Calculated properties

- Pb2ZrSnO6 (#225), 7.5 GPa: PBEsol unit-cell edge length a 8.085 angstrom, crystallographic density D_x 9.052 g/cc, average distance from each atom to its closest neighbor 2.182 angstrom, d_min(Sn–first shell) 2.010 angstrom, largest Sn–ligand distance in the first coordination shell 2.010 angstrom, (V − V_0)/V_0 -3.973 %